Simulation summary

Crystal	System	Method	Result
gaseous Bi(SH)3	name: tris(sulfanyl)bismuth	ωB97X-D3(BJ)	Hirshfeld charge on the Bi atom 0.43 e; Hirshfeld charge on each sulfanyl ligand -0.15 e
gaseous Bi(OH)⁻	doublet, anion of: hydroxobismuth	ωB97X-D3(BJ)	Hirshfeld charge on the Bi atom -0.63 e; Hirshfeld charge on the hydroxo ligand -0.37 e; Hirshfeld spin population on the Bi atom 0.94; Hirshfeld spin population on the hydroxo ligand 0.07
gaseous BiPh2⁺	singlet, cation of: diphenylbismuth	ωB97X-D3(BJ)	Hirshfeld charge on the Bi atom 0.73 e; Hirshfeld charge on each phenyl ligand 0.13 e
gaseous Bi(NH2)3⁺	doublet, cation of: triamidobismuth	ωB97X-D3(BJ)	Hirshfeld charge on the Bi atom 0.83 e; least positive Hirshfeld charge on one amido ligand -0.05 e; most positive Hirshfeld charge on one amido ligand 0.16 e; Hirshfeld spin population on the Bi atom -0.01; lowest Hirshfeld spin population on one amido ligand -0.01; highest Hirshfeld spin population on one amido ligand 0.65
gaseous Bi(OH)3	name: trihydroxobismuth	ωB97X-D3(BJ)	Hirshfeld charge on the Bi atom 0.73 e; Hirshfeld charge on each hydroxo ligand -0.24 e
gaseous BiCl3⁻	doublet, anion of: bismuth trichloride	ωB97X-D3(BJ)	Hirshfeld charge on the Bi atom 0.32 e; least positive Hirshfeld charge on one Cl atom -0.49 e; most positive Hirshfeld charge on one Cl atom -0.33 e; Hirshfeld spin population on the Bi atom 0.84; lowest Hirshfeld spin population on one Cl atom 0.05; highest Hirshfeld spin population on one Cl atom 0.06
gaseous Bi(OtBu)⁺	doublet, cation of: (tert-butoxo)bismuth	ωB97X-D3(BJ)	Hirshfeld charge on the Bi atom 0.91 e; Hirshfeld charge on the tert-butoxo ligand 0.09 e; Hirshfeld spin population on the Bi atom 0.92; Hirshfeld spin population on the tert-butoxo ligand 0.08
gaseous Bi(vinyl)2	name: divinylbismuth	ωB97X-D3(BJ)	Hirshfeld charge on the Bi atom 0.29 e; Hirshfeld charge on each vinyl ligand -0.14 e; Hirshfeld spin population on the Bi atom 0.81; Hirshfeld spin population on each vinyl ligand 0.10
gaseous Bi(NMe2)3⁻	doublet, anion of: tris(dimethylamido)bismuth	ωB97X-D3(BJ)	Hirshfeld charge on the Bi atom 0.31 e; least positive Hirshfeld charge on one dimethylamido ligand -0.49 e; most positive Hirshfeld charge on one dimethylamido ligand -0.35 e; Hirshfeld spin population on the Bi atom 0.67; lowest Hirshfeld spin population on one dimethylamido ligand 0.07; highest Hirshfeld spin population on one dimethylamido ligand 0.16
gaseous BiBr3⁺	doublet, cation of: bismuth tribromide	ωB97X-D3(BJ)	Hirshfeld charge on the Bi atom 0.75 e; least positive Hirshfeld charge on one Br atom -0.01 e; most positive Hirshfeld charge on one Br atom 0.13 e; Hirshfeld spin population on the Bi atom -0.01; lowest Hirshfeld spin population on one Br atom -0.01; highest Hirshfeld spin population on one Br atom 0.51
gaseous BiH2	name: bismuth dihydride	ωB97X-D3(BJ)	Hirshfeld charge on the Bi atom 0.15 e; Hirshfeld charge on each H atom -0.07 e; Hirshfeld spin population on the Bi atom 0.97; Hirshfeld spin population on each H atom 0.01